Simulation summary

We ran rigid-ion Morse (force field) on Ti3SiO8 (space group Immm) and found that its excess enthalpy over a mechanical mixture of P42/mnm TiO2 and P42/mnm SiO2 is 38.47 meV/atom. When 1T-hafnium diselenide (space group P-3m1) is calculated with PBE+D3(BJ), the lattice parameter along the a axis is 3.716 Å, the lattice parameter c is 6.066 Å, the mass density is 7.702 g/cc, the average nearest-neighbour interatomic distance is 2.669 Å and the average layer-to-layer distance is 6.066 Å. Experiment gives it a = 3.75, c = 6.16 Å (X-ray diffraction) and a density of 7.46 g/cm³. When Si2GeO6 (space group C222) is calculated with HSE06@PBE, the computed band gap is 6.4 eV. We ran DFT-PBE on a neutral N vacancy in YInN2 (space group R-3m) (28-atom cell) (remark: doubtful) and found that its net μ_spin per cell is 0.001 μB and its largest local magnetic moment (spin contribution) is 0.000 μB.